{"compound": "gadolinium-doped tetragonal ZrO₂ (space group P42/nmc) with Gd on 6.25% of its cation sites and compensating vacancies on 1.56% of its O sites", "system": "clamped to the polar phase's (001) plane at +3% biaxial strain, in its own lowest orientation, one quasi-random Zr30Gd2O63 cell", "method": "DFT (LDA)", "remark": "the same calculation in r2SCAN+rVV10 missed its lab check; the tetragonal cell is distorted, and is tetragonal only on average", "average low-frequency dielectric constant at constant strain": 30.7, "out-of-plane static permittivity at fixed strain, fourfold axis in plane": 29.2, "smallest principal component of the clamped static dielectric tensor": 19.3, "ε2^S (static, ε1^S ≤ ε2^S ≤ ε3^S, principal values)": 28.9, "ε_max^S (static, largest principal value)": 44.0}
{"compound": "polar orthorhombic (Pca21) ZrO2 with La on 6.25% of the cation sites, Ge on 3.12% of the cation sites and compensating vacancies on 1.56% of the O sites", "system": "stress-free, one quasi-random Zr29La2GeO63 cell", "method": "DFT-PBEsol", "average low-frequency dielectric constant at constant strain": 29.9, "static dielectric constant for E ∥ a (long axis), clamped cell": 25.6, "static dielectric constant along b at fixed strain": 30.6, "εcc(0) at fixed strain, c being the polar axis": 33.6}
{"compound": "SrTiO₃ (perovskite, 4 f.u. cell, 1 Hf in place of Ti)", "system": "(001) film at 0% biaxial strain, space group P1, pseudocubic axes a ≤ b, single domain at 0 K and fixed strain", "method": "DFT-PBEsol", "remark": "the same calculation in r2SCAN+rVV10 missed its lab check; for one orientation of the dopants; the cell is polar, so this may be a frozen ferroelectric's response; omits the quantum motion that keeps real SrTiO3 non-polar", "Tr(ε_static)/3": 74.5, "static k value in the film thickness direction": 51.7, "a-axis static dielectric constant": 81.1, "static relative permittivity along the b axis": 90.7, "static dielectric constant along c": 51.7}
{"compound": "Pca2₁ HfO₂ with 12.5% Gd on cation sites, compensated by vacancies on 3.12% of O sites", "system": "(111) film at -2% biaxial strain, one quasi-random Hf28Gd4O62 cell", "method": "DFT (r2SCAN)", "remark": "not checked against measurements", "average low-frequency dielectric constant at constant strain": 21.4, "out-of-plane static dielectric constant at fixed strain": 22.7, "ε∞ (mean)": 4.61, "static dielectric constant for E ∥ a (long axis), clamped cell": 19.2, "static dielectric constant along b at fixed strain": 22.3, "εcc(0) at fixed strain, c being the polar axis": 22.8}
{"compound": "monoclinic P21/c ZrO₂ with 3.12% cation-site Be doping and 1.56% of O sites vacant for charge compensation", "system": "clamped to the polar phase's (001) plane at +2% biaxial strain, in its own lowest orientation, one quasi-random Zr31BeO63 cell", "method": "DFT (LDA)", "remark": "not checked against measurements", "average low-frequency dielectric constant at constant strain": 19.0, "static relative permittivity perpendicular to the film, strain fixed, long and twofold axes in-plane": 21.2, "ε∞ (mean)": 5.19, "smallest principal component of the clamped static dielectric tensor": 16.1, "ε2^S (static, ε1^S ≤ ε2^S ≤ ε3^S, principal values)": 19.8, "ε_max^S (static, largest principal value)": 21.2}
{"compound": "tetragonal P42/nmc phase of Hf₀.₅Zr₀.₅O₂ with Y on 6.25% of the cation sublattice, 1.56% of O sites vacant for charge compensation and a further 1.56% vacant without compensation", "system": "stress-free, one quasi-random Hf15Zr15Y2O62 cell", "method": "DFT (LDA)", "remark": "the same calculation in r2SCAN+rVV10 missed its lab check; functionals disagree widely", "average low-frequency dielectric constant at constant strain": 39.7, "smallest principal component of the clamped static dielectric tensor": 23.1, "ε2^S (static, ε1^S ≤ ε2^S ≤ ε3^S, principal values)": 44.4, "ε_max^S (static, largest principal value)": 51.6}
{"compound": "Pca2₁ ZrO₂ with 18.8% Dy on cation sites, compensated by vacancies on 4.69% of O sites", "system": "stress-free, one quasi-random Zr26Dy6O61 cell", "method": "hybrid DFT (HSE06)", "remark": "the polar phase is strongly distorted; a more distorted form of the stress-free polar phase is lower", "average low-frequency dielectric constant at constant strain": 27.3, "static dielectric constant for E ∥ a (long axis), clamped cell": 22.7, "static dielectric constant along b at fixed strain": 26.2, "εcc(0) at fixed strain, c being the polar axis": 32.8}
{"compound": "Pca2₁ HfO₂ with 6.25% La on cation sites, compensated by vacancies on 1.56% of O sites", "system": "(111) film at -3% biaxial strain, one quasi-random Hf30La2O63 cell", "method": "DFT-PBEsol", "remark": "not checked against measurements", "average low-frequency dielectric constant at constant strain": 23.3, "out-of-plane static dielectric constant at fixed strain": 25.9, "ε∞ (mean)": 5.11, "static dielectric constant for E ∥ a (long axis), clamped cell": 20.1, "static dielectric constant along b at fixed strain": 24.0, "εcc(0) at fixed strain, c being the polar axis": 25.8}
{"compound": "CaTiO₃ perovskite", "system": "(111) film at -2% biaxial strain, space group P21/c, pseudocubic axes a ≤ b ≤ c, single domain at 0 K and fixed strain", "method": "DFT-PBEsol", "remark": "the same calculation in r2SCAN+rVV10 missed its lab check; r2SCAN+rVV10 overestimates undoped CaTiO3's permittivity", "Tr(ε_static)/3": 227, "static k value in the film thickness direction": 263, "a-axis static dielectric constant": 128, "static relative permittivity along the b axis": 277, "static dielectric constant along c": 277}
{"compound": "BaZrO₃ (perovskite, 8 f.u. cell, 1 Ca in place of Ba)", "system": "stress-free, space group Pm, pseudocubic axes a ≤ b ≤ c, single domain at 0 K and fixed strain", "method": "DFT-PBEsol", "remark": "the same calculation in r2SCAN+rVV10 missed its lab check; the cell is polar, so this may be a frozen ferroelectric's response", "Tr(ε_static)/3": 50.0, "a-axis static dielectric constant": 52.6, "static relative permittivity along the b axis": 52.5, "static dielectric constant along c": 45.1}
{"compound": "Pca2₁ ZrO₂ with 6.25% Ti on the cation sites", "system": "(111) film at 0% biaxial strain, one quasi-random Zr30Ti2O64 cell", "method": "DFT (r2SCAN)", "remark": "not checked against measurements", "average low-frequency dielectric constant at constant strain": 28.3, "out-of-plane static dielectric constant at fixed strain": 28.3, "ε∞ (mean)": 5.13, "static dielectric constant for E ∥ a (long axis), clamped cell": 23.1, "static dielectric constant along b at fixed strain": 30.5, "εcc(0) at fixed strain, c being the polar axis": 31.4}
{"compound": "monoclinic P21/c ZrO₂ with 6.25% cation-site Lu doping and 1.56% of O sites vacant for charge compensation", "system": "clamped to the polar phase's (111) plane at +2% biaxial strain, in its own lowest orientation, one quasi-random Zr30Lu2O63 cell", "method": "DFT-PBEsol", "remark": "not checked against measurements", "average low-frequency dielectric constant at constant strain": 21.6, "out-of-plane static permittivity at fixed strain, long axis about 55° and twofold axis about 55° from the film normal, with the normal inside the obtuse monoclinic angle": 21.9, "ε∞ (mean)": 5.39, "smallest principal component of the clamped static dielectric tensor": 18.3, "ε2^S (static, ε1^S ≤ ε2^S ≤ ε3^S, principal values)": 22.7, "ε_max^S (static, largest principal value)": 23.9}
{"compound": "monoclinic Hf₀.₅Zr₀.₅O₂ of space group P21/c doped with La (6.25% of cation sites) and Ge (3.12% of cation sites), compensated by vacancies on 1.56% of O sites", "system": "stress-free, one quasi-random Zr15Hf14La2GeO63 cell", "method": "r2SCAN+rVV10", "average low-frequency dielectric constant at constant strain": 19.7, "smallest principal component of the clamped static dielectric tensor": 16.5, "ε2^S (static, ε1^S ≤ ε2^S ≤ ε3^S, principal values)": 20.6, "ε_max^S (static, largest principal value)": 21.9}
{"compound": "polar Pca2₁ orthorhombic Hf₀.₅Zr₀.₅O₂", "system": "stress-free, one quasi-random Hf16Zr16O64 cell", "method": "DFT-PBEsol", "average low-frequency dielectric constant at constant strain": 24.2, "static dielectric constant for E ∥ a (long axis), clamped cell": 21.3, "static dielectric constant along b at fixed strain": 26.8, "εcc(0) at fixed strain, c being the polar axis": 24.6}
{"compound": "Pca2₁ ZrO₂ with 12.5% Gd on cation sites, compensated by vacancies on 3.12% of O sites", "system": "stress-free, one quasi-random Zr28Gd4O62 cell", "method": "DFT (r2SCAN)", "remark": "a more distorted form of the stress-free polar phase is lower", "average low-frequency dielectric constant at constant strain": 26.9, "static dielectric constant for E ∥ a (long axis), clamped cell": 21.4, "static dielectric constant along b at fixed strain": 27.0, "εcc(0) at fixed strain, c being the polar axis": 32.4}
{"compound": "monoclinic (P21/c) ZrO2 with Al on 3.12% of the cation sites, Ga on 3.12% of the cation sites and compensating vacancies on 1.56% of the O sites", "system": "stress-free, one quasi-random Zr30AlGaO63 cell", "method": "DFT-PBEsol", "average low-frequency dielectric constant at constant strain": 20.1, "smallest principal component of the clamped static dielectric tensor": 16.9, "ε2^S (static, ε1^S ≤ ε2^S ≤ ε3^S, principal values)": 20.9, "ε_max^S (static, largest principal value)": 22.7}
{"compound": "rutile TiO2 with 1 Ge for Ti in 8 formula units", "system": "(001) film at +2% biaxial strain, space group P-1, the ideal rutile cell's axes a ≤ b, single domain at 0 K and fixed strain", "method": "r2SCAN+rVV10 with PBEsol's Born charges and ε∞", "remark": "this method missed its lab check; functionals disagree on whether it's polar; undoped rutile TiO2 comes out much too soft", "Tr(ε_static)/3": 305, "static k value in the film thickness direction": 186, "a-axis static dielectric constant": 356, "static relative permittivity along the b axis": 374, "static dielectric constant along c": 186}
{"compound": "Pca2₁ ZrO₂ with 6.25% Al on cation sites, compensated by vacancies on 1.56% of O sites", "system": "(001) film at -3% biaxial strain, one quasi-random Zr30Al2O63 cell", "method": "DFT (LDA)", "remark": "not checked against measurements", "average low-frequency dielectric constant at constant strain": 25.1, "out-of-plane static dielectric constant at fixed strain": 31.3, "ε∞ (mean)": 5.40, "static dielectric constant for E ∥ a (long axis), clamped cell": 19.8, "static dielectric constant along b at fixed strain": 24.2, "εcc(0) at fixed strain, c being the polar axis": 31.3}
{"compound": "iron-doped tetragonal ZrO₂ (space group P42/nmc) with Fe on 12.5% of its cation sites and compensating vacancies on 3.12% of its O sites", "system": "stress-free, one quasi-random Zr28Fe4O62 cell", "method": "DFT (r2SCAN)", "remark": "the same calculation in r2SCAN+rVV10 missed its lab check; the tetragonal cell is distorted, and is tetragonal only on average", "average low-frequency dielectric constant at constant strain": 29.9, "smallest principal component of the clamped static dielectric tensor": 25.0, "ε2^S (static, ε1^S ≤ ε2^S ≤ ε3^S, principal values)": 30.8, "ε_max^S (static, largest principal value)": 33.9}
{"compound": "O-deficient monoclinic ZrO₂ (P21/c) with 3.12% of O sites vacant and uncompensated", "system": "clamped to the polar phase's (001) plane at +2% biaxial strain, in its own lowest orientation, Zr32O62 cell", "method": "DFT (LDA)", "remark": "not checked against measurements; the gap is narrow, which makes responses unsure", "average low-frequency dielectric constant at constant strain": 20.1, "static relative permittivity perpendicular to the film, strain fixed, long and twofold axes in-plane": 22.9, "ε∞ (mean)": 6.19, "smallest principal component of the clamped static dielectric tensor": 16.7, "ε2^S (static, ε1^S ≤ ε2^S ≤ ε3^S, principal values)": 20.7, "ε_max^S (static, largest principal value)": 22.9}
{"compound": "polar Pca2₁ orthorhombic ZrO₂", "system": "(101) film at -3% biaxial strain", "method": "r2SCAN+rVV10", "remark": "not checked against measurements", "average low-frequency dielectric constant at constant strain": 23.7, "out-of-plane static dielectric constant at fixed strain": 25.7, "ε∞ (mean)": 5.08, "static dielectric constant for E ∥ a (long axis), clamped cell": 20.7, "static dielectric constant along b at fixed strain": 23.1, "εcc(0) at fixed strain, c being the polar axis": 27.3}
{"compound": "perovskite SrHfO3", "system": "(110) film at 0% biaxial strain, space group P-1, pseudocubic axes a ≤ b, single domain at 0 K and fixed strain", "method": "DFT (LDA)", "remark": "not checked against measurements", "Tr(ε_static)/3": 28.1, "static k value in the film thickness direction": 28.6, "a-axis static dielectric constant": 29.8, "static relative permittivity along the b axis": 27.4, "static dielectric constant along c": 27.0}
{"compound": "monoclinic (P21/c) Hf0.5Zr0.5O2 with Tb on 12.5% of the cation sites and compensating vacancies on 3.12% of the O sites", "system": "stress-free, one quasi-random Hf14Zr14Tb4O62 cell", "method": "DFT-PBEsol", "average low-frequency dielectric constant at constant strain": 19.2, "smallest principal component of the clamped static dielectric tensor": 16.5, "ε2^S (static, ε1^S ≤ ε2^S ≤ ε3^S, principal values)": 19.7, "ε_max^S (static, largest principal value)": 21.5}
{"compound": "polar Pca2₁ orthorhombic HfO₂", "system": "(111) film at -2% biaxial strain", "method": "r2SCAN+rVV10", "remark": "not checked against measurements", "average low-frequency dielectric constant at constant strain": 19.9, "out-of-plane static dielectric constant at fixed strain": 21.3, "ε∞ (mean)": 4.75, "static dielectric constant for E ∥ a (long axis), clamped cell": 17.8, "static dielectric constant along b at fixed strain": 21.3, "εcc(0) at fixed strain, c being the polar axis": 20.6}
{"compound": "polar orthorhombic (Pca21) HfO2 with Dy on 6.25% of the cation sites and compensating vacancies on 1.56% of the O sites", "system": "stress-free, one quasi-random Hf30Dy2O63 cell", "method": "r2SCAN+rVV10", "average low-frequency dielectric constant at constant strain": 21.1, "static dielectric constant for E ∥ a (long axis), clamped cell": 18.7, "static dielectric constant along b at fixed strain": 22.4, "εcc(0) at fixed strain, c being the polar axis": 22.2}
{"compound": "scandium-doped tetragonal HfO₂ (space group P42/nmc) with Sc on 12.5% of its cation sites and compensating vacancies on 3.12% of its O sites", "system": "stress-free, one quasi-random Hf28Sc4O62 cell", "method": "DFT (r2SCAN)", "remark": "the same calculation in r2SCAN+rVV10 missed its lab check; the tetragonal cell is distorted, and is tetragonal only on average", "average low-frequency dielectric constant at constant strain": 39.4, "smallest principal component of the clamped static dielectric tensor": 19.7, "ε2^S (static, ε1^S ≤ ε2^S ≤ ε3^S, principal values)": 31.4, "ε_max^S (static, largest principal value)": 67.0}
{"compound": "rutile cell of 8 TiO₂ formula units with 2 Ti replaced with Al and 1 O atom removed", "system": "lowest arrangement found, (110) film at 0% biaxial strain, space group Cm, the ideal rutile cell's axes a ≤ b, single domain at 0 K and fixed strain", "method": "DFT-PBEsol", "remark": "the same calculation in r2SCAN+rVV10 missed its lab check; undoped rutile TiO2 comes out much too soft", "Tr(ε_static)/3": 45.4, "static k value in the film thickness direction": 28.8, "a-axis static dielectric constant": 29.2, "static relative permittivity along the b axis": 29.2, "static dielectric constant along c": 77.8}
{"compound": "monoclinic P21/c ZrO₂ with 18.8% cation-site Tm doping and 4.69% of O sites vacant for charge compensation", "system": "stress-free, one quasi-random Zr26Tm6O61 cell", "method": "DFT-PBEsol", "remark": "the monoclinic phase is strongly distorted", "average low-frequency dielectric constant at constant strain": 20.5, "smallest principal component of the clamped static dielectric tensor": 18.3, "ε2^S (static, ε1^S ≤ ε2^S ≤ ε3^S, principal values)": 20.9, "ε_max^S (static, largest principal value)": 22.2}
{"compound": "polar orthorhombic (Pca21) Hf0.5Zr0.5O2 with Mg on 3.12% of the cation sites, compensating vacancies on 1.56% of the O sites and uncompensated vacancies on 3.12% of the O sites", "system": "stress-free, one quasi-random Zr16Hf15MgO61 cell", "method": "DFT (LDA)", "remark": "not checked against measurements", "average low-frequency dielectric constant at constant strain": 24.1, "ε∞ (mean)": 5.67, "static dielectric constant for E ∥ a (long axis), clamped cell": 20.6, "static dielectric constant along b at fixed strain": 25.7, "εcc(0) at fixed strain, c being the polar axis": 25.9}
{"compound": "polar orthorhombic (Pca21) HfO2 with Yb on 18.8% of the cation sites and compensating vacancies on 4.69% of the O sites", "system": "stress-free, one quasi-random Hf26Yb6O61 cell", "method": "DFT (r2SCAN)", "remark": "the polar phase is strongly distorted; a more distorted form of the stress-free polar phase is lower", "average low-frequency dielectric constant at constant strain": 23.5, "static dielectric constant for E ∥ a (long axis), clamped cell": 20.2, "static dielectric constant along b at fixed strain": 24.0, "εcc(0) at fixed strain, c being the polar axis": 26.2}
{"compound": "tetragonal (P42/nmc) ZrO2 with Y on 6.25% of the cation sites, compensating vacancies on 1.56% of the O sites and uncompensated vacancies on 1.56% of the O sites", "system": "stress-free, one quasi-random Zr30Y2O62 cell", "method": "DFT (r2SCAN)", "remark": "the same calculation in r2SCAN+rVV10 missed its lab check", "average low-frequency dielectric constant at constant strain": 43.0, "smallest principal component of the clamped static dielectric tensor": 21.6, "ε2^S (static, ε1^S ≤ ε2^S ≤ ε3^S, principal values)": 51.7, "ε_max^S (static, largest principal value)": 55.6}
{"compound": "monoclinic ZrO₂ of space group P21/c doped with La (3.12% of cation sites) and Al (3.12% of cation sites), compensated by vacancies on 1.56% of O sites", "system": "stress-free, one quasi-random Zr30LaAlO63 cell", "method": "DFT-PBEsol", "average low-frequency dielectric constant at constant strain": 21.2, "smallest principal component of the clamped static dielectric tensor": 17.8, "ε2^S (static, ε1^S ≤ ε2^S ≤ ε3^S, principal values)": 22.3, "ε_max^S (static, largest principal value)": 23.4}